## tetragonal MoAu2S4 (space group I-4)
r2SCAN+rVV10 results
density: 6.15 g/cm³
energy above competing phases: 268 meV/atom
cohesive energy: 3.91 eV/atom

## monoclinic Gd2Mo3O12 (gadolinium molybdate) (space group C2/c)
r²SCAN results
density: 5.64 g/cm³
energy above competing phases: -20 meV/atom
cohesive energy: 6.17 eV/atom
measured: Gd2Mo3O12 (phase not stated): density 4.6 g/cm³

## tetragonal In5Mn7Ta8 (space group P-4m2)
r²SCAN results
density: 11.73 g/cm³
energy above competing phases: 30 meV/atom
cohesive energy: 4.97 eV/atom
states at Fermi level: 0.28 per eV per atom

## orthorhombic Au3MoP2 (space group Cmc21)
r2SCAN+rVV10 results
density: 12.46 g/cm³
energy above competing phases: 180 meV/atom
cohesive energy: 4.20 eV/atom
states at Fermi level: 0.30 per eV per atom

## rhombohedral Th2AsS (space group R-3m)
r²SCAN results
density: 9.38 g/cm³
energy above competing phases: 1 meV/atom
cohesive energy: 6.25 eV/atom
states at Fermi level: 0.65 per eV per atom

## tetragonal Mn2Nb (space group I4/mmm), no spin
r2SCAN+rVV10 results
density: 8.63 g/cm³
cohesive energy: 4.20 eV/atom
states at Fermi level: 1.291 per eV per atom

## cubic SnSr3 (space group Pm-3m)
r²SCAN results
density: 4.15 g/cm³
energy above competing phases: 119 meV/atom
cohesive energy: 2.61 eV/atom
states at Fermi level: 0.20 per eV per atom

## Cr2MnGe (space group Cmcm)
r²SCAN results
density: 6.67 g/cm³
energy above competing phases: 41 meV/atom
cohesive energy: 3.56 eV/atom
states at Fermi level: 0.49 per eV per atom